Formula  Space group  Method  Theoretical VBM–CBM gap [eV]
Hf2ZrTiSi4  Pm  revTPSS  0.00